First-principles data

r2SCAN-D4//ωB97X-D3(BJ) run on gaseous SbCl2, name: antimony dichloride (remark: not checked against measurements) finished: ionisation energy (vertical) = 8.38 eV, adiabatic ionization energy = 8.33 eV, electron affinity (vertical) = 1.50 eV
B2GP-PLYP-D3(BJ)//ωB97X-D3(BJ) run on gaseous GeMe2I, name: iododimethylgermanium (remark: not checked against measurements) finished: ionisation energy (vertical) = 7.63 eV, adiabatic ionization energy = 6.72 eV, adiabatic electron affinity Eea = 2.17 eV
PBE0-D3(BJ)//ωB97X-D3(BJ) run on gaseous TaCl2(OH), name: dichloro(hydroxo)tantalum (remark: not checked against measurements; a ground state's spin is unsure) finished: ionisation energy (vertical) = 7.21 eV, adiabatic ionization energy = 7.09 eV, electron affinity (vertical) = 0.62 eV, adiabatic electron affinity Eea = 0.92 eV
PBE0-D3(BJ)//ωB97X-D3(BJ) run on gaseous WO2I2, name: diiododioxotungsten (remark: not checked against measurements) finished: ionisation energy (vertical) = 9.94 eV, adiabatic ionization energy = 10.04 eV, adiabatic electron affinity Eea = 2.43 eV
ωB97M-V//ωB97X-D3(BJ) run on gaseous TeH(NMe2), name: (dimethylamido)hydridotellurium (remark: not checked against measurements) finished: ionisation energy (vertical) = 8.37 eV, adiabatic ionization energy = 7.53 eV, adiabatic electron affinity (AEA) with the anion as a loose complex of fragments = 0.67 eV, anion vertical detachment energy (anion consists of loosely bound fragments) = 2.29 eV
PBE0-D3(BJ)//ωB97X-D3(BJ) run on gaseous GaMe(NCO), name: (isocyanato)(methyl)gallium (remark: not checked against measurements) finished: ionisation energy (vertical) = 8.00 eV, adiabatic ionization energy = 6.93 eV, electron affinity (vertical) = 1.35 eV, adiabatic electron affinity Eea = 1.84 eV, VDE of the anion = 2.22 eV
ωB97M-V//ωB97X-D3(BJ) run on gaseous GeH2(PH3), name: dihydrido(phosphine)germanium (remark: not checked against measurements) finished: ionisation energy (vertical) = 8.28 eV, adiabatic ionization energy = 7.62 eV, adiabatic electron affinity (AEA) with the anion as a loose complex of fragments = 0.41 eV, anion vertical detachment energy (anion consists of loosely bound fragments) = 1.10 eV
B2GP-PLYP-D3(BJ)//ωB97X-D3(BJ) run on gaseous Sn(CH2tBu)Cl3, name: trichloro(neopentyl)tin (remark: not checked against measurements) finished: ionisation energy (vertical) = 10.39 eV, electron affinity (vertical) = 0.31 eV, adiabatic electron affinity Eea = 1.69 eV, VDE of the anion = 3.19 eV
r2SCAN-D4//ωB97X-D3(BJ) run on gaseous SiEt3Cl, name: chlorotriethylsilane (remark: not checked against measurements) finished: ionisation energy (vertical) = 9.29 eV, adiabatic ionization energy = 8.74 eV
ωB97M-V//ωB97X-D3(BJ) run on gaseous Et2S2, name: diethyl disulfide finished: ionisation energy (vertical) = 8.68 eV, adiabatic ionization energy = 7.83 eV, adiabatic electron affinity Eea = 0.16 eV
ωB97M-V//ωB97X-D3(BJ) run on gaseous Zr(NMe2)2(OH)2, name: bis(dimethylamido)dihydroxozirconium (remark: not checked against measurements) finished: ionisation energy (vertical) = 7.75 eV, adiabatic ionization energy = 7.05 eV
CCSD(T)//ωB97X-D3(BJ) run on gaseous Hf(NH3), name: amminehafnium (remark: not checked against measurements; spin-contaminated) finished: ionisation energy (vertical) = 5.37 eV, adiabatic ionization energy = 5.30 eV
B2GP-PLYP-D3(BJ)//ωB97X-D3(BJ) run on gaseous Hf(OiPr)2, name: diisopropoxohafnium (remark: not checked against measurements) finished: ionisation energy (vertical) = 6.34 eV, adiabatic ionization energy = 5.93 eV, adiabatic electron affinity Eea = 0.11 eV, VDE of the anion = 0.34 eV
r2SCAN-D4//ωB97X-D3(BJ) run on gaseous SbMe2(NHMe), name: dimethyl(methylamido)antimony (remark: not checked against measurements) finished: ionisation energy (vertical) = 8.02 eV, adiabatic ionization energy = 7.30 eV
CCSD(T)//ωB97X-D3(BJ) run on gaseous GeMe(OMe), name: methoxo(methyl)germanium (remark: not checked against measurements) finished: ionisation energy (vertical) = 8.68 eV, adiabatic ionization energy = 8.31 eV, electron affinity (vertical) = 0.18 eV, adiabatic electron affinity Eea = 0.37 eV, VDE of the anion = 0.52 eV
PBE0-D3(BJ)//ωB97X-D3(BJ) run on gaseous TeHCl, name: chlorohydridotellurium (remark: not checked against measurements) finished: ionisation energy (vertical) = 8.89 eV, adiabatic ionization energy = 8.85 eV, electron affinity (vertical) = 0.72 eV, VDE of the anion = 2.73 eV